Relaxed structures from a DFT study of C on In's site at the P core of the 90° Shockley partial in InP (F-43m)

They can include metastable forms and reference structures, such as a clean host or a free molecule. Learned potentials proposed many of the starting structures, and made any amorphous part.

The defect in the dipole's cell (CIn287P288, charge +1), relaxed in r2SCAN:
576
Lattice="20.4103 -20.5032 0.021 22.9027 20.5032 -0.0398 0 0 16.707" pbc="T T T"
P 11.422 -10.674 0.02
In 28.267 -9.836 0.009
P 28.305 -7.283 0.008
In 8.953 -6.369 0.016
P 30.793 -3.875 0.019
P 37.681 -3.929 -0.005
P 8.852 -3.813 0.015
In 3.961 -2.982 0.005
In 18.932 -2.98 -0.001
In 26.104 -2.963 -0.002
P 19.361 -0.445 -0.005
In 1.105 0.424 0.001
In 8.183 0.407 0.034
P 36.879 2.934 -0.013
P 22.068 2.993 -0.007
In 17.374 3.908 -0.001
In 24.485 3.865 -0.011
P 31.888 6.333 0.031
P 24.597 6.419 -0.004
P 17.435 6.453 0.01
In 34.308 7.244 -0.011
In 19.828 7.286 -0.001
In 27.023 7.253 -0.002
P 19.832 9.837 0.008
P 27.054 9.816 -0.005
In 15.011 10.644 0.015
In 22.231 10.693 -0.007
In 29.474 10.678 0.006
P 14.888 13.19 0.01
P 29.439 13.241 -0.014
P 22.167 13.25 -0.013
In 24.578 14.099 -0.02
In 19.633 17.491 -0.036
P 3.529 -0.443 0.063
In 31.867 3.749 0.096
In 14.542 0.609 0.198
In 33.191 -3.088 0.296
P 33.925 -0.622 0.891
In 12.053 0.605 1.463
P 35.995 -0.628 1.736
P 12.758 -3.714 1.93
P 31.81 -7.34 2.019
In 12.684 -6.295 2.031
P 30.054 -0.517 2
In 25.387 0.442 1.994
In 40.843 0.447 2.033
P 11.422 3.051 2.012
In 6.751 3.89 2.031
In 13.77 3.986 2.035
In 9.056 7.275 2.033
In 23.218 17.504 2.046
P 22.834 20.052 2.043
P 17.622 -17.508 2.085
In 20.034 -16.649 2.092
P 19.912 -14.094 2.091
P 27.077 -14.065 2.068
In 15.037 -13.262 2.095
In 22.318 -13.243 2.091
P 15.048 -10.683 2.091
P 22.288 -10.685 2.088
P 29.446 -10.685 2.084
In 31.844 -9.877 2.074
In 10.221 -9.766 2.114
In 17.476 -9.818 2.091
In 24.684 -9.826 2.092
P 17.547 -7.251 2.093
P 24.737 -7.27 2.085
P 10.239 -7.178 2.102
In 19.981 -6.404 2.079
In 27.128 -6.423 2.096
P 27.232 -3.869 2.08
P 5.219 -3.821 2.105
P 20.11 -3.843 2.095
In 29.623 -3.051 2.106
In 36.513 -3.136 2.101
In 22.532 -2.972 2.079
In 7.644 -2.917 2.141
In 15.283 -2.915 2.063
P 15.901 -0.423 2.124
P 22.95 -0.432 2.057
In 4.779 0.425 2.131
In 18.276 0.433 2.113
P 4.388 2.972 2.07
P 18.501 2.992 2.089
P 25.712 2.985 2.06
In 35.549 3.723 2.075
In 28.173 3.797 2.061
In 20.895 3.858 2.088
P 35.513 6.318 2.066
P 20.998 6.416 2.092
P 28.251 6.367 2.075
P 13.808 6.534 2.057
In 30.683 7.226 2.124
In 16.226 7.282 2.088
In 23.401 7.279 2.088
P 16.212 9.831 2.104
P 23.428 9.839 2.087
P 30.712 9.809 2.092
In 18.61 10.672 2.087
In 25.845 10.687 2.084
P 18.521 13.225 2.07
P 25.8 13.251 2.075
In 20.926 14.083 2.065
In 28.221 14.12 2.078
P 20.826 16.64 2.054
In 34.195 -6.543 2.203
P 33.038 2.876 2.244
P 7.234 -0.377 2.252
P 34.168 -4.007 2.41
In 32.351 0.413 2.643
P 12.317 -0.409 3.854
In 28.837 0.417 4.038
In 37.087 0.432 3.986
In 11.646 -2.879 4.088
P 26.452 -0.444 4.132
P 39.561 -0.438 4.052
In 1.129 0.428 4.148
P 14.9 3.019 4.12
P 36.851 2.972 4.145
P 7.872 3.105 4.141
In 39.292 3.841 4.128
In 10.26 3.94 4.112
P 10.251 6.484 4.121
P 24.427 16.641 4.141
In 19.633 17.526 4.131
P 21.224 -17.523 4.179
In 23.624 -16.666 4.182
P 16.279 -14.103 4.179
P 23.502 -14.111 4.179
In 25.895 -13.259 4.173
In 18.7 -13.245 4.178
P 11.431 -10.678 4.194
P 18.682 -10.684 4.178
P 25.851 -10.705 4.176
In 28.243 -9.883 4.172
In 13.846 -9.763 4.172
In 21.095 -9.832 4.177
P 21.157 -7.273 4.176
P 28.258 -7.34 4.179
P 13.883 -7.178 4.151
In 30.663 -6.597 4.191
In 16.34 -6.36 4.183
In 23.557 -6.404 4.174
In 9.033 -6.24 4.193
P 30.654 -4.079 4.171
P 37.697 -3.902 4.201
P 16.443 -3.795 4.191
P 23.695 -3.849 4.17
P 9.065 -3.632 4.198
In 3.932 -2.998 4.183
In 18.911 -2.965 4.181
In 26.094 -2.986 4.166
P 3.532 -0.454 4.173
P 19.367 -0.432 4.236
In 14.705 0.434 4.194
In 21.796 0.433 4.18
P 29.366 2.932 4.182
P 22.09 2.985 4.166
In 17.297 3.85 4.163
In 24.508 3.851 4.155
P 31.887 6.347 4.24
P 17.384 6.414 4.182
P 24.618 6.413 4.165
In 34.317 7.239 4.162
In 12.637 7.315 4.169
In 19.785 7.261 4.173
In 27.044 7.258 4.167
P 19.798 9.82 4.178
P 27.083 9.831 4.164
P 12.615 9.861 4.176
In 15.031 10.624 4.214
In 22.202 10.679 4.171
In 29.505 10.722 4.173
P 22.129 13.237 4.162
P 29.509 13.305 4.157
In 17.361 14.045 4.189
In 24.547 14.084 4.156
In 31.857 3.77 4.326
P 14.985 13.163 4.263
In 8.356 0.586 4.383
In 32.936 -3.119 4.482
P 32.259 -0.64 5.122
In 10.842 0.593 5.654
P 30.184 -0.648 5.952
P 36.126 -0.498 6.132
In 40.817 0.432 6.145
In 29.586 -3.138 6.237
P 11.427 3.047 6.177
P 18.477 2.986 6.249
In 20.885 3.844 6.245
In 13.804 3.903 6.232
In 9.057 7.271 6.22
In 23.399 7.266 6.248
In 25.842 10.672 6.249
P 25.791 13.234 6.237
In 28.21 14.098 6.237
P 20.821 16.651 6.225
In 23.215 17.516 6.227
P 22.844 20.067 6.193
P 17.599 -17.519 6.26
In 20.019 -16.662 6.266
P 19.902 -14.103 6.27
P 27.077 -14.07 6.274
In 22.311 -13.253 6.269
In 15.08 -13.217 6.269
P 15.066 -10.65 6.258
P 22.28 -10.693 6.269
P 29.447 -10.684 6.26
In 31.839 -9.856 6.305
In 10.223 -9.769 6.281
In 17.494 -9.807 6.268
In 24.676 -9.833 6.259
P 24.724 -7.279 6.27
P 10.239 -7.181 6.277
P 17.561 -7.247 6.264
In 19.993 -6.402 6.279
In 27.118 -6.449 6.263
In 12.682 -6.297 6.262
P 5.198 -3.851 6.261
P 27.197 -3.9 6.267
P 20.121 -3.846 6.262
P 12.745 -3.711 6.268
In 22.543 -2.98 6.267
In 36.507 -3.042 6.272
In 7.611 -2.924 6.264
In 15.251 -2.901 6.297
P 6.989 -0.435 6.317
P 22.962 -0.442 6.267
In 4.619 0.418 6.296
In 18.117 0.439 6.304
In 25.366 0.456 6.251
P 4.378 2.978 6.257
P 25.695 2.997 6.257
In 28.142 3.822 6.258
In 35.644 3.849 6.277
In 6.752 3.881 6.258
P 20.992 6.406 6.252
P 28.242 6.387 6.268
P 35.564 6.407 6.254
P 13.801 6.474 6.265
In 16.209 7.266 6.279
In 30.669 7.255 6.308
P 16.206 9.82 6.315
P 23.425 9.826 6.25
P 30.706 9.83 6.27
In 18.607 10.659 6.273
P 18.528 13.211 6.292
In 20.927 14.091 6.257
P 31.808 -7.318 6.381
In 34.205 -6.53 6.381
P 15.655 -0.359 6.411
P 33.224 2.942 6.428
P 34.193 -3.986 6.477
In 33.851 0.472 6.808
P 10.572 -0.433 8.029
In 29.15 0.366 8.228
In 37.365 0.409 8.164
In 25.891 -13.206 8.344
In 28.267 -9.833 8.335
P 13.906 -7.227 8.328
P 16.487 -3.832 8.344
In 26.117 -2.958 8.35
In 11.271 -2.903 8.259
P 39.745 -0.456 8.279
P 19.361 -0.445 8.342
P 26.649 -0.439 8.271
In 21.763 0.445 8.326
P 29.403 2.918 8.33
P 36.882 2.938 8.345
P 7.932 2.988 8.325
P 22.068 2.993 8.34
P 14.994 3.125 8.33
In 10.292 3.901 8.276
In 17.373 3.907 8.345
In 24.486 3.865 8.338
In 39.298 3.858 8.324
P 24.597 6.419 8.344
P 10.25 6.454 8.303
In 34.309 7.248 8.347
In 19.828 7.285 8.346
P 27.054 9.815 8.345
In 22.232 10.692 8.341
P 22.167 13.25 8.333
P 29.439 13.242 8.336
In 24.578 14.099 8.328
P 24.45 16.657 8.314
In 19.631 17.49 8.322
P 21.216 -17.522 8.356
In 23.613 -16.66 8.36
P 16.289 -14.086 8.362
P 23.51 -14.099 8.357
In 18.711 -13.23 8.363
P 11.423 -10.671 8.376
P 18.695 -10.667 8.363
P 25.869 -10.655 8.35
In 13.85 -9.797 8.353
In 21.113 -9.815 8.365
P 21.201 -7.253 8.377
P 28.306 -7.279 8.359
In 8.953 -6.369 8.367
In 16.348 -6.388 8.351
In 23.627 -6.398 8.396
P 30.801 -3.877 8.363
P 37.676 -3.927 8.355
P 8.852 -3.813 8.367
P 23.717 -3.837 8.363
In 3.961 -2.982 8.359
In 18.932 -2.98 8.35
P 3.529 -0.443 8.421
In 1.105 0.425 8.354
In 8.183 0.408 8.389
P 31.888 6.342 8.394
P 17.435 6.452 8.354
In 12.624 7.328 8.362
In 27.023 7.252 8.353
P 19.833 9.837 8.352
P 12.584 9.901 8.422
In 15.007 10.651 8.408
In 29.474 10.679 8.359
In 17.307 14.029 8.385
In 30.675 -6.421 8.518
In 14.54 0.608 8.544
In 31.869 3.76 8.472
P 14.883 13.198 8.518
In 33.196 -3.073 8.62
P 33.937 -0.616 9.238
In 12.053 0.599 9.816
P 36.005 -0.623 10.089
P 12.755 -3.717 10.281
In 25.377 0.448 10.344
P 17.631 -17.502 10.442
In 20.043 -16.64 10.448
P 19.927 -14.084 10.448
P 27.082 -14.05 10.421
In 22.335 -13.229 10.448
P 15.045 -10.685 10.447
P 22.32 -10.668 10.45
P 29.439 -10.679 10.422
In 17.473 -9.817 10.449
In 19.969 -6.4 10.449
In 12.678 -6.296 10.383
In 22.523 -2.961 10.435
In 15.28 -2.919 10.411
P 30.073 -0.629 10.396
P 22.941 -0.422 10.412
In 40.85 0.452 10.39
P 4.391 2.981 10.423
P 11.423 3.045 10.365
P 18.502 2.989 10.434
P 25.705 2.99 10.415
In 35.544 3.713 10.432
In 28.166 3.8 10.43
In 6.753 3.901 10.387
In 20.895 3.857 10.434
In 13.781 3.955 10.396
P 35.51 6.311 10.421
P 21.001 6.414 10.437
P 28.247 6.37 10.436
P 13.835 6.495 10.431
In 9.064 7.274 10.386
In 16.245 7.265 10.446
In 23.403 7.28 10.436
P 23.432 9.839 10.433
P 30.708 9.812 10.448
In 18.634 10.661 10.446
In 25.847 10.691 10.433
P 18.565 13.214 10.443
P 25.805 13.253 10.422
In 20.958 14.085 10.424
In 28.225 14.122 10.428
P 20.834 16.642 10.408
In 23.224 17.512 10.402
P 22.841 20.06 10.403
In 15.034 -13.265 10.451
In 10.218 -9.766 10.469
In 24.72 -9.805 10.454
P 24.857 -7.252 10.492
P 10.235 -7.179 10.455
P 17.538 -7.249 10.454
In 27.282 -6.405 10.499
P 27.239 -3.861 10.451
P 5.22 -3.82 10.459
P 20.103 -3.838 10.451
In 29.667 -3.206 10.502
In 36.519 -3.128 10.46
In 7.645 -2.916 10.494
P 15.901 -0.429 10.468
In 4.782 0.431 10.485
In 18.274 0.431 10.459
In 30.678 7.23 10.483
P 16.241 9.812 10.464
In 31.789 -9.789 10.558
P 7.235 -0.376 10.607
P 33.034 2.844 10.607
In 34.091 -6.514 10.681
P 34.159 -3.988 10.75
P 31.575 -7.171 10.927
In 32.356 0.366 11.007
P 12.317 -0.415 12.207
In 37.09 0.43 12.339
In 11.645 -2.883 12.441
P 39.564 -0.436 12.406
In 28.832 0.379 12.379
P 21.246 -17.5 12.533
In 23.647 -16.631 12.536
P 16.283 -14.101 12.532
P 23.548 -14.064 12.533
In 18.705 -13.24 12.532
In 25.946 -13.185 12.527
P 11.425 -10.686 12.548
P 18.692 -10.679 12.531
P 25.96 -10.602 12.531
In 13.839 -9.767 12.526
In 21.106 -9.824 12.531
In 28.383 -9.771 12.528
P 21.179 -7.265 12.53
P 13.871 -7.182 12.505
P 28.798 -7.15 12.54
In 16.323 -6.359 12.537
In 23.586 -6.4 12.528
In 9.031 -6.24 12.547
P 16.433 -3.794 12.544
P 23.686 -3.843 12.522
In 3.937 -2.993 12.537
In 18.9 -2.959 12.533
In 26.078 -2.973 12.519
P 3.536 -0.448 12.527
P 26.435 -0.438 12.483
In 1.139 0.446 12.503
In 14.711 0.412 12.547
In 21.784 0.442 12.531
P 29.361 2.899 12.537
P 14.915 2.99 12.473
P 22.082 2.992 12.519
P 36.854 2.968 12.5
P 7.873 3.108 12.495
In 17.307 3.834 12.516
In 39.295 3.843 12.482
In 10.264 3.935 12.464
In 24.5 3.857 12.508
P 17.405 6.395 12.534
P 24.614 6.418 12.518
P 10.254 6.482 12.474
In 34.311 7.229 12.516
In 12.649 7.282 12.522
In 19.802 7.25 12.526
In 27.038 7.268 12.519
P 12.652 9.829 12.529
P 19.823 9.807 12.531
P 27.08 9.839 12.517
In 22.221 10.677 12.524
In 29.503 10.725 12.527
P 22.159 13.235 12.515
P 29.508 13.308 12.511
In 17.392 14.046 12.54
In 24.568 14.088 12.509
P 24.434 16.645 12.494
In 19.641 17.53 12.484
C 30.662 -6.513 12.554
P 30.662 -4.561 12.555
P 37.704 -3.905 12.552
P 9.065 -3.633 12.552
P 19.358 -0.427 12.589
P 31.881 6.334 12.593
In 15.064 10.606 12.565
P 15.021 13.145 12.613
In 8.357 0.587 12.736
In 31.846 3.754 12.675
In 32.897 -3.281 12.843
P 32.237 -0.784 13.447
In 10.843 0.589 14.007
P 31.58 -7.158 14.194
P 30.149 -0.79 14.252
In 31.788 -9.774 14.532
P 36.122 -0.51 14.479
In 40.819 0.435 14.5
P 11.429 3.042 14.53
P 22.848 20.075 14.542
P 17.607 -17.514 14.612
In 20.027 -16.654 14.618
P 19.916 -14.095 14.621
P 27.081 -14.057 14.628
In 15.07 -13.228 14.621
In 22.326 -13.24 14.619
P 15.059 -10.659 14.609
P 22.309 -10.678 14.615
P 29.443 -10.683 14.63
In 10.22 -9.771 14.634
In 17.487 -9.81 14.617
In 24.708 -9.817 14.605
P 24.838 -7.266 14.572
P 10.235 -7.183 14.632
P 17.549 -7.249 14.61
In 34.109 -6.514 14.612
In 19.977 -6.4 14.614
In 27.265 -6.439 14.57
In 12.677 -6.299 14.617
P 27.181 -3.903 14.609
P 5.2 -3.849 14.616
P 20.109 -3.844 14.61
P 12.743 -3.713 14.623
In 29.6 -3.294 14.569
In 22.527 -2.97 14.613
In 36.516 -3.049 14.621
In 7.612 -2.924 14.618
P 22.948 -0.434 14.617
In 4.622 0.425 14.649
In 25.349 0.463 14.602
P 4.381 2.986 14.61
P 18.479 2.984 14.611
P 25.687 3.002 14.608
In 20.885 3.843 14.605
In 28.133 3.829 14.595
In 35.626 3.821 14.626
In 6.754 3.89 14.609
In 13.815 3.87 14.58
P 13.828 6.433 14.597
P 20.996 6.404 14.615
P 28.237 6.392 14.614
P 35.554 6.385 14.605
In 16.229 7.247 14.625
In 9.065 7.266 14.574
In 23.401 7.266 14.606
P 23.429 9.826 14.611
P 30.704 9.828 14.623
In 18.632 10.648 14.62
In 25.844 10.675 14.606
P 18.573 13.2 14.621
P 25.796 13.236 14.597
In 20.959 14.094 14.604
In 28.214 14.1 14.594
P 20.829 16.653 14.577
In 23.221 17.523 14.578
In 15.248 -2.903 14.656
P 6.99 -0.434 14.669
In 18.116 0.437 14.664
In 30.666 7.253 14.658
P 16.237 9.797 14.656
P 15.655 -0.364 14.772
P 33.207 2.883 14.763
P 34.2 -3.994 14.854
In 33.82 0.397 15.135
P 10.574 -0.432 16.384
In 29.126 0.368 16.516
In 37.352 0.404 16.518
In 30.673 -6.42 16.599
In 11.271 -2.902 16.615
P 39.736 -0.456 16.628
P 26.634 -0.444 16.611
P 29.398 2.919 16.648
In 10.291 3.899 16.627
In 12.625 7.325 16.646
P 12.588 9.898 16.618
P 21.216 -17.523 16.709
In 23.613 -16.661 16.715
P 16.286 -14.089 16.712
P 23.509 -14.1 16.71
In 18.709 -13.232 16.711
In 25.891 -13.207 16.704
P 18.692 -10.669 16.707
P 25.869 -10.657 16.706
In 13.849 -9.799 16.704
In 21.11 -9.817 16.703
P 21.198 -7.256 16.691
P 13.906 -7.228 16.681
In 16.347 -6.389 16.704
In 23.623 -6.401 16.671
P 16.487 -3.832 16.702
P 23.707 -3.84 16.697
In 21.763 0.445 16.688
P 7.932 2.987 16.674
P 14.995 3.126 16.693
In 39.295 3.856 16.673
P 10.25 6.452 16.656
In 17.309 14.026 16.669
P 24.45 16.657 16.666
